First-principles data

Crystal; Space group; Functional; net magnetization [μB per atom]
CuNb3O8; C2/m; r2SCAN+rVV10; 0.00
cadmium indium aluminum oxide CdInAlO₄; Cmcm; r²SCAN; 0.00